With MACE-MPA-0 (machine-learned potential), we obtain for B$_4$SbAsP$_2$ [Pm, #6] (shear strain of +1.5% between the [010] and [001] directions) an E$_{strained}$ − E$_{unstrained}$ of 0.504 meV atom⁻¹ and a shearing stress of 0.772 GPa.

Calculations on Mg2TiO4 [Imma] with PBEsol yield a volume of 11 A^3/atom.

Calculations on Pb$_4$CdSe$_5$ [I4/mmm, #139] with PBEsol yield an extinction coefficient κ (λ = 193 nm) of 1.529.

Calculations on Mn$_6$Zn$_7$ [R$\bar{3}$m, #166] with r2SCAN (remark: not the ground state) yield a C$_{13}$ of 55.16 GPa, a C$_{33}$ of 175.6 GPa, a C$_{44}$ of 43.41 GPa, a maximum local spin moment of 4.136 μ_B, a Poisson's ratio (Voigt–Reuss–Hill average) of 0.275 and a speed of sound (longitudinal, polycrystalline) of 4.767 km/s.

Calculations on In$_5$SnSb$_2$AsTe [P1, #1] (biaxially strained by +3% in the (001) plane) with r2SCAN yield a cell parameter a of 6.698 Å, a unit cell dimension b of 8.191 Å, a unit-cell edge length c of 7.823 Å, a ρ of 5.334 g/cm^3, a nearest-neighbor distance averaged over all atoms of 2.779 Å and a minimum first-shell coordination distance d$_{min}$ of Sb of 2.857 Å.

Calculations on Cd$_4$MgHgSe$_4$Te$_2$ [Pmm2, #25] (4.5 GPa) with r²SCAN0+SOC yield a calculated minimum vertical band gap of 2.051 eV.

Calculations on Cu3Au-type VPt$_3$ (biaxially strained by +3% in the (001) plane) with r2SCAN (remark: doubtful) yield an average electron speed at the Fermi level of 2.843 10⁵ m/s.

Calculations on Ca$_2$Pt$_2$Li [Immm, #71] with PBEsol (remark: without LO-TO splitting) yield a highest-frequency Γ mode without LO–TO splitting of 443 cm-1.

Calculations on ordered Mg$_{0.5}$Cd$_{0.25}$Zn$_{0.25}$O [P3m1, #156] with vdW-DF-cx yield an orientationally averaged effective hole mass (harmonic average) of 0.943 mₑ.

Calculations on PtTi [P2$_1$3, #198] (at the lattice parameters of PtAl) with r2SCAN yield a Hill shear modulus of 8.10 GPa, a Young's modulus (Voigt–Reuss–Hill average) of 24.07 GPa, a C$_{11}$ of 299.6 GPa, a C$_{12}$ of 288.8 GPa, a C$_{44}$ of 10.65 GPa and a Poisson's ratio (Voigt–Reuss–Hill average) of 0.486.

Calculations on a sheet of ScGeBiTe4 (+1% biaxial strain in its plane) with mTASK yield a calculated bandgap of 1.3 eV.

Calculations on MnIr$_2$Sn$_4$ [R$\bar{3}$m, #166] with PBEsol (remark: not the ground state) yield a formation enthalpy of -0.1 eV per atom.

With M06-HF, we obtain for ordered SnS$_{0.75}$Te$_{0.25}$ [Amm2, #38] (at the lattice parameters of Pb$_4$S$_3$Te) (remark: doubtful) a calculated bandgap of 3.8 eV.

Calculations on Ca$_2$Lu$_2$O$_5$ [P4/mmm, #123] with HISS+SOC yield a calculated minimum vertical band gap of 4.062 eV.

Calculations on Ag$_3$ZrF$_7$ [R3m, #160] with r²SCANh yield a calculated minimum vertical band gap of 2.903 eV and a median energy of optical transitions of 11.01 eV.

Calculations on Eu2Zn7Al [P-4m2] (+1% uniaxial strain along [110]) with PBEsol yield a cell parameter a of 4.196 Å, a unit-cell edge length c of 10.56 Å, a ρ of 7.040 g/cm^3, a nearest-neighbor distance averaged over all atoms of 2.631 Å, a minimum first-shell coordination distance d$_{min}$ of Al of 2.549 Å and a largest Al–ligand distance in the first coordination shell of 2.549 Å.

Calculations on AgSiBi$_2$Te$_4$ [P2/m, #10] (2 GPa) with PBEsol yield a volume of 27 A^3/atom.

With PBEsol, we obtain for Mg$_2$Ni$_2$Si$_3$ [C2/m, #12] (4 GPa) a density of electronic states g(E) within roughly 0.2 eV on either side of the Fermi level of 0.289 states/eV per atom.

Calculations on CrPt$_4$ [P$\bar{1}$, #2] with PBEsol yield a density of electronic states g(E) within roughly 0.4 eV on either side of the Fermi level of 1.208 states/eV per atom and a maximum local spin moment of 2.223 μ_B.

With r2SCAN, we obtain for Ti6In2N [P-3m1] (at 4.5 GPa) a change in cell volume of -3.263 %.

Calculations on AgCuBi$_2$O$_2$S$_2$ [P$\bar{4}$m2, #115] with r²SCAN+D3(BJ) yield a volume of 17 A^3/atom.

Calculations on TeBr$_4$ [I4$_1$/amd, #141] with rSCAN yield an electron effective mass of 1.08 mₑ.

Calculations on ordered Hg$_{0.5}$Zn$_{0.5}$Se [Cm, #8] (under uniaxial strain of +1.5% in the [11$\bar{2}$0] direction) with HSE06 yield a cell parameter a of 7.334 Å, a unit cell dimension b of 4.190 Å, a unit-cell edge length c of 7.303 Å, a ρ of 6.670 g/cm^3, a nearest-neighbor distance averaged over all atoms of 2.522 Å and a minimum first-shell coordination distance d$_{min}$ of Se of 2.460 Å.

With PBEsol+D3(BJ), we obtain for CaCd$_5$Se$_6$ [C2/m, #12] a calculated minimum vertical band gap of 0.478 eV.